Computed values

| crystal | space group | system | theory | remark | result | experimental value |
|---|---|---|---|---|---|---|
| monoclinic NiWO4 | - | +3% uniaxial strain along [010] | DFT-PBEsol | - | electron effective mass 0.89 electron masses | - |
| C6H11F6N2P | No. 14 | - | HSE06+D3(BJ) | - | calculated smallest direct gap 6.215 eV | - |
| Mn2CoSi | No. 216 | on the lattice of Mn2CoZn | PBEsol+SOC | doubtful | calculated band gap 0.0 eV | - |
| UGe3 | No. 221 | - | rVV10 | - | density of states within about 0.2 eV of the Fermi level 1.067 states/eV per atom; mean Fermi velocity 3.071 10⁵ m/s; shear modulus (Hill average) 54.86 GPa; Young's modulus (Hill average) 138.8 GPa; elastic constant C11 151.1 GPa; elastic constant C12 72.34 GPa | - |
| cubic diamond (C) | - | - | DFT-HSE06 | - | calculated band gap 5.3 eV | band gap 5.5 eV (diamond, 300 K) |
| Sc3CrN4 | No. 13 | - | PET-OMat-S (machine-learned potential) | not the ground state | lowest optical phonon at the zone centre (negative if imaginary) 180.0 cm⁻¹ | - |
| W4S7Te | No. 156 | - | rVV10 | - | shear modulus (Hill average) 37.77 GPa; Young's modulus (Hill average) 93.00 GPa; elastic constant C11 212.0 GPa; elastic constant C12 47.00 GPa; elastic constant C13 13.40 GPa | - |
| GaSCl | No. 38 | +0.75% biaxial strain in the (001) plane | DFT (LDA) | doubtful: it relaxed to a cell whose proportions differ from the given one's by over 8% | volume 23 Å³ per atom | - |
| In2GaAlSb4 | Amm2 | -0.5% biaxial strain in the (001) plane | DFT-PBEsol | - | volume 32 Å³ per atom | - |
| CsRbLi2SSe | No. 38 | - | PET-MAD-S 1.6+D3(BJ) (machine-learned potential) | - | formation energy -1.2 eV per atom | - |
| Ti3Cu2Al | No. 123 | - | LDA (VWN) | - | calculated band gap 0.0 eV | - |
| MgHfTiO5 | No. 36 | - | WC | - | calculated band gap 3.2 eV | - |
| BaCa2CdSi2O8 | P-3m1 | - | WC | - | calculated band gap 3.9 eV | - |
| CdZnTe2 | No. 160 | -3% biaxial strain in the (0001) plane, other dimensions held | optB88-vdW | - | energy relative to the unstrained cell 18.34 meV/atom; mean in-plane stress, positive in tension -3.236 GPa | - |
| Co2Pd2Cu3 | No. 44 | +2% uniaxial strain along [100] | DFT-HSE06 | - | magnetic moment 0.7 μB per atom | - |
| MgCdZn2O4 | R3m | +2% uniaxial strain along [0001] | DFT-r2SCAN | - | energy relative to the unstrained cell 2.879 meV/atom; uniaxial stress, positive in tension 3.687 GPa | - |
| Sr2MgAl7 | No. 115 | - | MACE-MPA-0 (machine-learned potential) | - | bulk modulus 51 GPa | - |
| Y2Ag2HfZrS8 | No. 12 | - | SCAN0 | - | calculated smallest direct gap 2.481 eV | - |
| Nb2MoAl | P42/mmc | - | DFT (LDA) | - | density of states within about 0.4 eV of the Fermi level 0.804 states/eV per atom | - |
| KSnAs | P63mc | +2% biaxial strain in the (10-10) plane | SCAN | - | electron effective mass 0.10 electron masses | - |
| Ti2PSb | No. 194 | - | DFT (LDA) | - | formation energy -1.0 eV per atom | - |
| MgMoMn2B4 | No. 47 | - | DFT-r2SCAN | - | bulk modulus 196 GPa | - |
| K4Pb4As2SbP | Cm | - | HSE12 | - | calculated band gap 0.8 eV | - |
| MoRhNiAg | P4mm | - | PBEsol+DMFT | - | largest lasting moment of a d shell in the paramagnet 0.227 μB; largest instantaneous moment of a d shell 1.786 μB; mass enhancement of the quasiparticles 1.364 | - |